## NaGeP (space group R3m)
LDA results
lowest zone-center optical phonon frequency (negative if imaginary): 110.1 cm⁻¹

## RhMn (space group Pm-3m), (110) biaxial strain, ε = +1.6%
r²SCAN results
ρ$_{calc}$: 9.308 g/cm3
mean nearest-neighbour (NN) spacing: 2.611 angstrom
smallest first-neighbour distance of manganese: 2.611 angstrom
d$_{max}$ from Mn to its first coordination shell: 2.659 angstrom
lattice strain perpendicular to the (110) planes: -1.193 %

## MnV$_2$Hf (space group Immm)
GGA-PBEsol results
calculated electronic band gap: 0.00 eV

## NbZr$_5$C$_2$N$_4$ (space group P-6m2)
GGA-PBEsol results
lowest zone-center optical phonon frequency (negative if imaginary): 76.55 cm⁻¹
300 K lattice-scattering resistivity in the basal plane: 27.48 μΩ-cm
ρ$_{ph}$(300 K) along c: 23.14 μΩ-cm
electron-phonon coupling strength λ: 0.286
electronic mean free path ℓ at 300 K: 9.484 nm

## Mn$_3$Mg$_2$O$_8$ (space group P6$_3$mc)
HISS results
net magnetization: 0.69 μB/atom

## As2ZrO5 (space group Cmc21)
r2SCAN+D3(BJ) results
hole conductivity effective mass (directional harmonic mean): 1.778 m_0

## Au$_3$Zr$_2$Al (space group P4/mmm)
HSE06 results
formation energy from the elements: -0.49 eV/atom

## Al$_3$Ga$_3$P$_4$As$_2$ (space group Pmm2)
GGA-PBEsol results
formation energy from the elements: -0.45 eV/atom